Computed values

MgO, oxygen divacancy (Va_O–Va_O), charge +1, spin 1/2, about D2h symmetry, nucleus: Mg with 4 O at 2.05 to 2.11 Å, 3.03 Å from the atom with the most spin, mean of 2 alike by DD-PBE0 on HSE06 geometries (remark: the isotropic part lacks core polarization) → isotropic ²⁵Mg hyperfine coupling a 17.5 MHz, axial ²⁵Mg hyperfine coupling b (A∥ = a + 2b) -1.53 MHz
α-quartz SiO2, F–Mg complex (F_O–Mg_Si), charge 0, spin 1/2, about C1 symmetry, nucleus: Mg with 3 O at 1.82 to 1.99 Å and 1 F at 1.95 Å, part of the defect, 1.99 Å from the atom with the most spin by PBEsol on HSE06 geometries (remark: HSE06, which gave the structure, may spread the hole too far; the isotropic part lacks core polarization) → isotropic ²⁵Mg hyperfine coupling a 3.57 MHz, axial ²⁵Mg hyperfine coupling b (A∥ = a + 2b) -0.15 MHz